Simulation summary

## CrTi2NbN4 (space group R3m), neutral N interstitial, 32-atom cell
HSE06 results
remark: doubtful
net magnetic moment of the simulation cell (spin only): 9.735 Bohr magnetons

## trigonal In₂Al₂As₃Sb (space group P3m1, #156), sulfur substitutional on antimony, 1 in every 4 substituted
LDA results
remark: doubtful: it includes the strain energy of another functional's geometry
substitution energy: -0.63 eV

## (001)-oriented oP10-FeB₄ surface, thickness t = 6.0 Å
r2SCAN results
remark: doubtful: it includes the strain energy of another functional's geometry
surface formation energy: 2.60 J m-2

## (100)-oriented monoclinic Mn-Zn compound Mn₂Zn₅ surface (space group C2/c, #15), thickness t = 11.7 Å
r2SCAN results
remark: not the ground state
net spin moment: 1.05 Bohr magnetons per atom